DFT results

Calculations on Hf_Nb in NbN [#187] (chemical potentials bounded by the elemental phases or spontaneous vacancy formation, competing compounds not considered) with PBEsol on r2SCAN geometries (remark: not checked against measurements) yield a heat of solution of bulk hafnium at the Nb-rich limit of -0.37 eV and a heat of solution of bulk hafnium at the N-rich limit of -3.03 eV. Calculations on interstitial Fe in ZrB2 [P6/mmm] with DFT (r2SCAN) (remark: not checked against measurements; may not be converged with the cell's size; it pushes an atom of B off its site) yield a dissolution energy of Fe, referenced to bulk Fe of 7.40 eV. Calculations on Co_Nb in NbSi2 [#180] (chemical potentials bounded by the elemental phases or spontaneous vacancy formation, competing compounds not considered) with PBEsol on r2SCAN geometries (remark: not checked against measurements) yield a heat of solution of bulk cobalt at the Nb-rich limit of 2.03 eV and a heat of solution of bulk cobalt at the Si-rich limit of 0.05 eV. Calculations on Ru_Si in Pd2Si [#189] (most favorable crystallographically distinct site, rich conditions limited only by the pure elements or spontaneous vacancies, no other intermetallics or compounds included) with optB86b-vdW on r2SCAN geometries (remark: not checked against measurements) yield a heat of solution of bulk ruthenium at the Pd-rich limit of 1.67 eV and a heat of solution of bulk ruthenium at the Si-rich limit of 3.69 eV.